DFT results

amorphous SiO2-doped SnO2 (21 mol% SiO2)
functional: r²SCAN+rVV10
remark: a learned potential made the glass; this method failed its lab check; its conductivities tend to be low
thermal conductivity at 100 K from Allen-Feldman theory: 0.376 W/m·K
thermal conductivity at 150 K from Allen-Feldman theory: 0.497 W/m·K
thermal conductivity at 200 K from Allen-Feldman theory: 0.578 W/m·K
thermal conductivity at 250 K from Allen-Feldman theory: 0.635 W/m·K
thermal conductivity at 400 K from Allen-Feldman theory: 0.726 W/m·K
thermal conductivity at 500 K from Allen-Feldman theory: 0.754 W/m·K